Computed values

PET-MAD-S 1.6 (machine-learned potential) gives a neutral Rh vacancy (site 1 of 2) in Rh2Pt (Pnma) (24-atom cell, Rh-rich) an E_f of 1.56 eV.